Calculated properties

At the HSE06 level, NaBaMnAlS4 (space group I-4) shows a largest atomic magnetic moment of 4.32 μB, a spontaneous magnetization of 0.00 T and a magnetic energy difference ΔE = E_other − EFM (lowest-energy other order) of -7 meV per magnetic atom.

At the r2SCAN+rVV10 level, As4Br2F4Ir4Sr5 (space group I4/mmm) shows a net spin moment of 0.00 μB/atom.

According to r2SCAN, C7Ti3W4 (space group P63/mmc) has a D_calc of 11.20 g/cm3, a formation energy with respect to competing phases of 7 meV atom⁻¹, an atomization energy per atom of 7.63 eV/atom and a N(EF) of 0.10 per eV per atom.

According to r2SCAN, the H interstitial in monoclinic cobalt monogermanide has a binding energy Eb of one inserted H atom of -0.33 eV, a relaxation volume of one H interstitial of 2.8 Å^3 and a net cell magnetic moment change ΔM for one added H atom of 0.00 μB.

At the r2SCAN+rVV10 level, tantalum carbosulfide (space group P63mc) shows an atomic volume of 16.0 Å³/atom.

According to r2SCAN, Pd6Sn9Zr5 (space group R3m) has an atomic volume of 23.1 Å³/atom.

At the r2SCAN level, Mn2NZn (space group Cmcm) shows an atomic volume of 11.7 Å³/atom.

At the HSE06 level, TlZnB5O10 (space group P21/c) shows a theoretical Eg (direct) of 3.39 eV.

At the r2SCAN level, KLa12MoO24Sn2 (space group R-3) shows a D_calc of 5.87 g/cm3, a formation energy with respect to competing phases of 74 meV atom⁻¹ and an atomization energy per atom of 6.42 eV/atom.

According to r2SCAN, HfNa8O18Si6 (space group R-3m) has a D_calc of 3.38 g/cm3, a formation energy with respect to competing phases of -8 meV atom⁻¹ and an atomization energy per atom of 5.63 eV/atom.

At the r2SCAN level, α-lanthanum metaborate shows a D_calc of 4.20 g/cm3, a formation energy with respect to competing phases of 7 meV atom⁻¹ and an atomization energy per atom of 6.93 eV/atom. In experiments on it, the density is 4.18 g/cm³ (monoclinic, single crystal).

According to PBEsol, RbBa7Sc4Nb4O24 (space group P-43m) has a D_calc of 5.99 g/cm3, a formation energy with respect to competing phases of 20 meV atom⁻¹ and a N(EF) of 0.36 per eV per atom.